crystal  system  method  remark  ΔE, separated reactants → adsorbed products [eV]
Cl-terminated Si(100)-(2×1), one Cl per surface dimer atom  reaction PH2(tBu) → PH(tBu)* + H* (opening one of the surface's Si-Si bonds; PH2(tBu) = (tert-butyl)phosphine), slab cell with a surface area of 1.18 nm²  rev-vdW-DF2//r2SCAN+rVV10  not checked against measurements  0.39